Calculated properties

r2SCAN+rVV10 run on defect chalcopyrite ZnAl2Te4(100) covered by hexagonal WN(10-10) finished: shortest interatomic distance across the interface = 3.34 angstrom, interface dipole potential step ΔV = 0.67 eV
r2SCAN+rVV10 run on rhombohedral ZrCl2(0001) covered by NaCl-type PaAs(100) finished: shortest interatomic distance across the interface = 3.32 angstrom, interface dipole potential step ΔV = -0.04 eV